Computed values

r2SCAN gives interstitial H in amorphous In-Sn oxide (In:Sn = 9:1) (charge -1, with H bonded to In at 1.82 Å, In at 1.92 Å, and 2.38 Å from the nearest O) (remark: a learned potential made the glass; this method's wavenumbers just missed their lab check) a largest harmonic wavenumber of the hydrogen vibrations of 1477 cm^-1 and a Bader atomic charge of H of -0.40 e.
r2SCAN gives H_O (one H in an O vacancy) in amorphous In2O3, modelled in 150-atom cells (defect charge +1, three In–H bonds of 2.07, 2.12 and 2.34 Å, nearest O at 2.47 Å from H) (remark: a learned potential made the glass; this method's wavenumbers just missed their lab check) a largest harmonic wavenumber of the hydrogen vibrations of 988 cm^-1 and a Bader atomic charge of H of -0.51 e.
r2SCAN predicts that interstitial H in amorphous SnO2 (charge -1, with H bonded to Sn at 1.72 Å, and 1.77 Å from the nearest O) (remark: a learned potential made the glass; this method's wavenumbers just missed their lab check) has a largest harmonic wavenumber of the hydrogen vibrations of 1668 cm^-1 and a Bader atomic charge of H of -0.17 e.
r2SCAN gives the V_O+H complex in a-InNbO with In:Nb = 5:1 (charge -1, H coordinated to Nb at 1.78 Å, nearest-neighbour O of H at 2.44 Å) (remark: a learned potential made the glass; this method's wavenumbers just missed their lab check) a largest harmonic wavenumber of the hydrogen vibrations of 1728 cm^-1 and a Bader atomic charge of H of -0.44 e.
r2SCAN gives interstitial H in a non-crystalline In-Al-Zn mixed oxide (In:Al:Zn = 3:1:2 by moles of metal) (Zn–H–In bridge in charge state -1, Zn–H 1.70 Å, H–In 1.96 Å, min. H···O separation 2.59 Å) (remark: a learned potential made the glass; this method's wavenumbers just missed their lab check) a largest harmonic wavenumber of the hydrogen vibrations of 1353 cm^-1 and a Bader atomic charge of H of -0.46 e.